## insertion Zn(CH3)2(g) + SiCl2(g) → Zn(SiCl2CH3)(CH3)(g)
r²SCAN-D4 on a saddle from the learned potential OrbMol-v2 results
remark: not checked against measurements; DFT didn't confirm this saddle
Eel(TS) − ΣE_el(isolated reactants) for the singlet path: -37.0 kJ/mol

## homogeneous gas reaction SiHCl3 + OH → SiCl3 + H2O (abstraction route)
PW6B95-D3(BJ) on a saddle from the learned potential OrbMol-v2 results
remark: not checked against measurements; DFT didn't confirm this saddle
ΔEel(TS) vs. isolated reactants for the S = 1/2 path: -7.6 kJ/mol

## the gas-phase oxidative addition CuCl + SiH4 → CuH(SiH3)Cl
ωB97M-V on a saddle from the learned potential OrbMol-v2 results
remark: not checked against measurements; DFT didn't confirm this saddle
transition-state electronic energy relative to the separated reactants (triplet path): 329.5 kJ/mol

## the gas-phase abstraction SiH2Cl2 + OH → SiHCl2 + H2O
PBE0-D3(BJ) on a saddle from the learned potential OrbMol-v2 results
remark: not checked against measurements; DFT didn't confirm this saddle
ΔEel(TS) vs. isolated reactants for the S = 1/2 path: -10.6 kJ/mol

## gas-phase protolysis MoH2Cp2 + N2H4 → MoH(NH2NH)Cp2 + H2
ωB97M-V on a saddle from the learned potential OrbMol-v2 results
remark: not checked against measurements; DFT didn't confirm this saddle
TS electronic energy relative to the isolated reactants (singlet surface, step 2 of 2): 221.0 kJ/mol

## vapor-phase oxidative addition (OA) step RhCl3 + H2 → RhH2Cl3
PBE0-D3(BJ) on a saddle from the learned potential OrbMol-v2 results
remark: not checked against measurements; DFT didn't confirm this saddle; a ground state's spin is unsure; a far lower saddle may exist
TS electronic energy relative to the isolated reactants (singlet surface, step 1 of 2): -3.1 kJ/mol

## the gas-phase oxidative addition Cu(hfac) + H2 → CuH2(hfac), hfac: hexafluoroacetylacetonate
r²SCAN-D4 on a saddle from the learned potential OrbMol-v2 results
remark: not checked against measurements; DFT didn't confirm this saddle
transition-state electronic energy relative to the separated reactants (triplet path, step 2 of 2): 233.1 kJ/mol

## the gas-phase insertion TiI4 + SiH2 → Ti(SiH2I)I3
r²SCAN-D4 on a saddle from the learned potential OrbMol-v2 results
remark: not checked against measurements; DFT didn't confirm this saddle
TS electronic energy relative to the isolated reactants (singlet surface, step 2 of 2): -182.7 kJ/mol

## the gas-phase oxidative addition Ni(CO)3 + H2O → NiH(OH)(CO)3
r²SCAN-D4 on a saddle from the learned potential OrbMol-v2 results
remark: not checked against measurements; DFT didn't confirm this saddle
Eel(TS) − ΣE_el(isolated reactants) for the singlet path: 166.2 kJ/mol

## gas-phase silylation Cu(Me-amd) + Si2H6 → Cu(SiH3) + SiH3N(C(CH3)(NCH3))(CH3), Me-amd: N,N'-dimethylacetamidinate
PW6B95-D3(BJ) on a saddle from the learned potential OrbMol-v2 results
remark: not checked against measurements; DFT didn't confirm this saddle
Eel(TS) − ΣE_el(isolated reactants) for the singlet path: -68.6 kJ/mol

## ligand redistribution RuOF4(g) + Si2H6(g) → RuH(O)F3(g) + SiH3SiH2F(g)
ωB97M-V on a saddle from the learned potential OrbMol-v2 results
remark: not checked against measurements; DFT didn't confirm this saddle
Eel(TS) − ΣE_el(isolated reactants) for the singlet path: 24.5 kJ/mol

## vapor-phase oxidative addition (OA) step PtCl2(CO)2 + CH3CH2I → Pt(C2H5)Cl2I(CO)2
ωB97M-V on a saddle from the learned potential OrbMol-v2 results
remark: not checked against measurements; DFT didn't confirm this saddle; backside and radical paths weren't searched
Eel(TS) − ΣE_el(isolated reactants) for the singlet path: 201.4 kJ/mol

## the gas-phase ligand exchange MoOCl4 + BH3 → MoH(O)Cl3 + BH2Cl
PW6B95-D3(BJ) on a saddle from the learned potential OrbMol-v2 results
remark: not checked against measurements; DFT didn't confirm this saddle
TS electronic energy relative to the isolated reactants (singlet surface, step 2 of 2): -66.7 kJ/mol

## gas-phase ligand exchange WH2Cp2 + AlH3 → WH3Cp + AlH2Cp
r²SCAN-D4 on a saddle from the learned potential OrbMol-v2 results
remark: not checked against measurements; DFT didn't confirm this saddle; strong spin-orbit coupling is left out
TS electronic energy relative to the isolated reactants (singlet surface, step 2 of 2): 22.2 kJ/mol

## the gas-phase insertion In(CH3)3 + SiCl2 → In(SiCl2CH3)(CH3)2
r²SCAN-D4 on a saddle from the learned potential OrbMol-v2 results
remark: not checked against measurements; DFT didn't confirm this saddle
Eel(TS) − ΣE_el(isolated reactants) for the singlet path: -24.9 kJ/mol

## gas-phase oxidative addition CuCp + H2 → CuH2Cp
PW6B95-D3(BJ) on a saddle from the learned potential OrbMol-v2 results
remark: not checked against measurements; DFT didn't confirm this saddle
transition-state electronic energy relative to the separated reactants (triplet path): 269.5 kJ/mol

## vapor-phase oxidative addition (OA) step MoCl4 + Si2H6 → Mo(SiH3)2Cl4
PBE0-D3(BJ) on a saddle from the learned potential OrbMol-v2 results
remark: not checked against measurements; DFT didn't confirm this saddle
TS electronic energy relative to the isolated reactants (singlet surface, step 2 of 2): 97.7 kJ/mol

## gas-phase ligand exchange Rh(Me-amd)(CO)2 + AlH3 → RhH(CO)2 + AlH2(Me-amd), Me-amd: N,N'-dimethylacetamidinate
ωB97M-V on a saddle from the learned potential OrbMol-v2 results
remark: not checked against measurements; DFT didn't confirm this saddle
TS electronic energy relative to the isolated reactants (singlet surface, step 2 of 2): -178.3 kJ/mol

## gas-phase abstraction Ir(MeCp)(chd) + Cl → Ir(cyclo[C(CH2)CHCHCHCH])(chd) + HCl, chd: 1,3-cyclohexadiene
PBE0-D3(BJ) on a saddle from the learned potential OrbMol-v2 results
remark: not checked against measurements; DFT didn't confirm this saddle
ΔEel(TS) vs. isolated reactants for the S = 1/2 path: -55.4 kJ/mol

## gas-phase oxidative addition Ir(MeCp) + H2 → IrH2(MeCp)
PBE0-D3(BJ) on a saddle from the learned potential OrbMol-v2 results
remark: not checked against measurements; DFT didn't confirm this saddle; strong spin-orbit coupling is left out
transition-state electronic energy relative to the separated reactants (triplet path): 4.1 kJ/mol

## protonolysis reaction TaI5(g) + HCOOH(g) → Ta(HCOO)I4(g) + HI(g)
ωB97M-V on a saddle from the learned potential OrbMol-v2 results
remark: not checked against measurements; DFT didn't confirm this saddle
Eel(TS) − ΣE_el(isolated reactants) for the singlet path: -21.4 kJ/mol

## addition reaction WO2Cl2 + BCl3 → WO(BCl2O)Cl3 in the gas phase
PW6B95-D3(BJ) on a saddle from the learned potential OrbMol-v2 results
remark: not checked against measurements; DFT didn't confirm this saddle
Eel(TS) − ΣE_el(isolated reactants) for the singlet path: -3.3 kJ/mol

## homogeneous gas reaction ScCl3 + SiCl3 → ScCl2 + SiCl4 (abstraction route)
PW6B95-D3(BJ) on a saddle from the learned potential OrbMol-v2 results
remark: not checked against measurements; DFT didn't confirm this saddle
ΔEel(TS) vs. isolated reactants for the S = 1/2 path: -33.9 kJ/mol

## vapor-phase oxidative addition (OA) step MoBr4 + Si2H6 → Mo(SiH3)2Br4
PBE0-D3(BJ) on a saddle from the learned potential OrbMol-v2 results
remark: not checked against measurements; DFT didn't confirm this saddle
TS electronic energy relative to the isolated reactants (singlet surface, step 2 of 2): 89.0 kJ/mol

## vapor-phase oxidative addition (OA) step NiCl2 + HCl → NiHCl3
PW6B95-D3(BJ) on a saddle from the learned potential OrbMol-v2 results
remark: not checked against measurements; DFT didn't confirm this saddle
transition-state electronic energy relative to the separated reactants (triplet path): 203.9 kJ/mol

## insertion Si2H6(g) + SiH2(g) → Si3H8(g)
ωB97M-V on a saddle from the learned potential OrbMol-v2 results
remark: not checked against measurements; DFT didn't confirm this saddle
Eel(TS) − ΣE_el(isolated reactants) for the singlet path: -59.2 kJ/mol

## ligand redistribution TiCl4(g) + Zn(C2H5)2(g) → Ti(C2H5)Cl3(g) + Zn(C2H5)Cl(g)
r²SCAN-D4 on a saddle from the learned potential OrbMol-v2 results
remark: not checked against measurements; DFT didn't confirm this saddle
Eel(TS) − ΣE_el(isolated reactants) for the singlet path: -2.9 kJ/mol

## the gas-phase oxidative addition RuCl2(CO)2 + H2 → RuH2Cl2(CO)2
r²SCAN-D4 on a saddle from the learned potential OrbMol-v2 results
remark: not checked against measurements; DFT didn't confirm this saddle
TS electronic energy relative to the isolated reactants (singlet surface, step 2 of 2): 11.8 kJ/mol

## vapor-phase oxidative addition (OA) step Pt(CH3)2 + CH4 → PtH(CH3)3
PW6B95-D3(BJ) on a saddle from the learned potential OrbMol-v2 results
remark: not checked against measurements; DFT didn't confirm this saddle
Eel(TS) − ΣE_el(isolated reactants) for the singlet path: 74.7 kJ/mol

## gas-phase oxidative addition Ru(tmm)(CO)2 + HI → RuH(tmm)I(CO)2, tmm: trimethylenemethane
PBE0-D3(BJ) on a saddle from the learned potential OrbMol-v2 results
remark: not checked against measurements; DFT didn't confirm this saddle
transition-state electronic energy relative to the separated reactants (triplet path): 96.5 kJ/mol

## ligand redistribution SiH3N(CH3)2(g) + BH3(g) → SiH4(g) + BH2N(CH3)2(g)
r²SCAN-D4 on a saddle from the learned potential OrbMol-v2 results
remark: not checked against measurements; DFT didn't confirm this saddle
Eel(TS) − ΣE_el(isolated reactants) for the singlet path: -80.4 kJ/mol

## the gas-phase abstraction SiH3CH3 + OH → SiH2CH3 + H2O
PBE0-D3(BJ) on a saddle from the learned potential OrbMol-v2 results
remark: not checked against measurements; DFT didn't confirm this saddle
ΔEel(TS) vs. isolated reactants for the S = 1/2 path: -12.3 kJ/mol